Calculated properties

When In5CuSc6 in Cmmm is calculated with DFT (r2SCAN), the mean atoms-in-molecules (AIM) charge on Sc is 1.31 e, the mean atoms-in-molecules (AIM) charge on Cu is -1.23 e and the mean atoms-in-molecules (AIM) charge on In is -1.33 e.
When C10H9NO in P21 is calculated with DFT (r2SCAN), the E_g (r2SCAN, no SOC) is 3.37 eV.